First-principles data

Crystal & Space group & Method & ΔH$_{f}$ [eV per atom] \\
\hline
ordered Sr$_{0.5}$Ca$_{0.5}$O & No. 62 & PBEsol & -2.8 \\